Simulation summary

crystal & space group & system & functional & remark & result \\
\hline
TaW$_{6}$(100) slab & I4/mmm, #139 & 6.3 Å film & GGA-PBEsol & - & specific surface energy 4.27 J/m2 \\
LaO$_{3}$(001) slab & Cmcm, #63 & 6.2 Å film & HSE & - & theoretical band gap 0.00 eV \\
Ca$_{3}$Mg$_{2}$Al$_{7}$ & - & slab model of the (100) surface, about 14 Å thick (on the ordered crystal's own axes), with Cd for the outermost Al & DFT-LDA & doubtful: a label or description may not fit the structure that was computed & workfunction 3.57 eV \\
Ba$_{2}$NbN$_{3}$ & C2/c, #15 & neutral Nb-site vacancy, 24-atom cell & MS1 & - & net spin magnetization integrated over the cell 4.994 μB; largest on-site spin moment 1.078 μB \\
BaMg11Zn & C2/m & neutral Mg interstitial, 52-atom cell, from the pure elements & optB88-vdW & doubtful: it includes the strain energy of another functional's geometry & ΔE$_{f}$ 1.19 eV \\
ScInZnSe$_{3}$(100) slab & P2$_{1}$/m, #11 & 14.6 Å film & sX-LDA & - & electron affinity 3.85 eV \\
U$_{2}$Ni$_{12}$P$_{7}$ & P$\bar{6}$, #174 & - & HSE & - & density of states N(E) averaged over approximately E$_{F}$ ± 0.4 eV 0.397 states/eV per atom; near-E$_{F}$ spin polarization -0.80 %; largest on-site spin moment 2.003 μB \\
BiRhF$_{6}$ & R$\bar{3}$, #148 & Pt-for-Rh substitution, 1 in 4 & r²SCAN & - & net spin magnetization integrated over the cell 1 μB; largest on-site spin moment 0.614 μB \\